First-principles data

Compound; Symmetry; System; Theory; WF [eV]
Fe5 Sn1; P-3m1; (11-20) facet; r2SCAN+rVV10; 4.7
Pt1 Sc2; Pnma; (001) facet; r2SCAN; 3.1
Ba1 Ge2 Pt5; Immm; (100) facet; r2SCAN; 4.0
1T-LiTiS2; P-3m1; (10-13) surface; r2SCAN+rVV10; 3.6
Be1 S4 Y5; I4/m; (110) facet; r2SCAN; 2.6
Heusler Cu2TiAl; -; (110) facet; r2SCAN; 4.6
Hf5 Sc1 Si4; P4/m; (100) facet; r2SCAN; 3.5
Ni4 Sb12 Sn1; Im-3; (310) facet, spin-restricted; r2SCAN; 4.5
C1 N2 Y6; C2/m; (100) facet; r2SCAN; 2.5
Al2 Co1 Mn1; P4/mmm; (102) facet; r2SCAN; 4.7
Si2 Th3; P4/mbm; (310) facet; r2SCAN; 3.3
In1 Li2 Ni1; F-43m; (110) facet, spin-restricted; r2SCAN+rVV10; 3.9
Hf4WN4; I4/m; (310) surface; r2SCAN; 2.7
Hf2 N3 Sc1; P-3m1; (10-12) facet; r2SCAN; 1.9
Hf1 Sn1 Ti2; Cmcm; (001) facet; r2SCAN; 4.2
Mo1 W6; R-3; (32-51) facet; r2SCAN; 4.4